[r2SCAN] ZrRu2Si2 (I4/mmm): ΔH_f = -0.84 eV per atom